First-principles data

a-MgSiO3, one Kr atom, at one cell's bottleneck, in a ring of 3 Mg, 2 Si and 5 O atoms, centred 1.49 Å from the nearest atom of the undisturbed glass, closest contact Kr to O 2.55 Å by r²SCAN on r²SCAN+rVV10 geometries (remark: not checked against measurements; a learned potential made the glass; bonds of the glass change; one of the path's saddles is unconfirmed, so the barrier may be too low; a lower path may be missing) → activation energy for permeation, from the gas phase to the top of the easiest path through the glass 4.75 eV, overall diffusion barrier along the optimal minimum-energy path (MEP) through the glass, referenced to the lowest-energy site 3.77 eV
amorphous Hf2Si2O5N2, one Ar atom, at one cell's bottleneck, centred 1.04 Å from the nearest atom of the undisturbed glass, closest contact Ar to O 2.51 Å by r²SCAN+rVV10 (remark: not checked against measurements; a learned potential made the glass; bonds of the glass change; what the saddle joins is unconfirmed; the top is approximate, as no saddle converged) → activation energy for permeation, from the gas phase to the top of the easiest path through the glass 4.53 eV, overall diffusion barrier along the optimal minimum-energy path (MEP) through the glass, referenced to the lowest-energy site 4.88 eV, permeation-barrier zero-point correction ΔE_ZPE 0.04 eV